{"formula": "CuHg2GaTe3S", "sg": "Cm", "xc": "DFT (r2SCAN)", "formation energy from the elements [eV per atom]": -0.28}
{"formula": "Pd2NiGe4", "sg": "R-3m, rhombohedral", "xc": "HISS", "N(E) within ~0.2 eV of EF [states/eV per atom]": 0.284}
{"formula": "Co2NiSi3", "sg": "P-3m1, trigonal", "case": "(11-20) slab, 7.8 Å film", "xc": "DFT (PBEsol)", "surface energy [J m⁻²]": 1.14}
{"formula": "Ti3Ta2NbRu6", "sg": "P4mm, tetragonal", "case": "neutral titanium vacancy (V_Ti) (site 1 of 3), 24-atom cell, from the pure elements", "xc": "hybrid DFT (HSE06)", "remark": "doubtful: it includes the strain energy of another functional's geometry", "formation enthalpy [eV]": 2.23}